Computed values

r²SCAN with HSE06 band edges run on hexagonal WSi2 (P6222), Ga on Si's site, in the growth that favours it most (remark: Its formation energy is below zero at every Fermi level, so either the crystal takes up this defect in bulk, or a competing phase that would limit it isn't listed) finished: defect formation energy at mid-gap = -0.36 eV
r²SCAN with HSE06 band edges run on wolframite-type gallium tantalate, substitutional N impurity at the O site, 4g site at (0.27, 0.39, 0.42), under growth conditions most favorable to the defect finished: defect formation energy at mid-gap = 2.19 eV
r2SCAN run on Mn2Ge (P63/mmc), dilute Ti solute (remark: it replaces Mn; with a chemical potential of -0.09 eV for the replaced atom) finished: enthalpy of solution from the pure element = -0.89 eV
HSE06 run on wurtzite aluminum nitride, defect pair of a substitutional S impurity at the N site and a N interstitial (remark: the host may rearrange around S_N–N_i(-2); shallow levels aren't counted) finished: lowest stable charge state q_min = -2 e
r2SCAN run on BiInO4 (P2/c), (010) surface, ending in 2 O over In finished: average surface stress (fxx + fyy)/2 (positive in tension) = 1.9 N/m
r²SCAN+rVV10 run on InGaP (In fraction 0.631) (F-43m), randomly substituted solid solution finished: ⟨dNN(In–P)⟩ = 2.53 Å, ⟨dNN(Ga–P)⟩ = 2.38 Å
r2SCAN run on Ba2 Ca1 O6 Te1 (Fm-3m), (1 1 0) slab, terminated by 2 O over Ba2CaTeO2 finished: Δz of surface O (positive away from the slab center) = -0.19 Å
r2SCAN run on La1 Mg3 (Fm-3m), (1 1 1) slab, terminated by half a plane of Mg over La finished: E_vac − EF = 3.0 eV
r2SCAN run on ytterbium chromite (Pnma), (0 1 0) slab, terminated by O over Cr, from the bulk band edges finished: electron affinity χ = 5.0 eV
r²SCAN+U run on iron cobaltite (Imma), (0 1 1) slab, terminated by half a plane of Fe over Co finished: depth of empty surface states below the conduction band minimum = 0.67 eV, average surface stress (fxx + fyy)/2 (positive in tension) = -0.5 N/m
r2SCAN run on Rh5 Sb5 Ta4 (I-4), (3 1 2) slab, terminated by Ta2RhSb3 (out of Ta4Rh3Sb4) over Rh (out of RhSb) and Rh finished: E_vac − EF = 4.5 eV
r²SCAN+rVV10 run on Br3 Cu1 Rb2 (Pnma), (0 1 3) slab, terminated by 2 Br over RbBr finished: average surface stress (fxx + fyy)/2 (positive in tension) = 0.1 N/m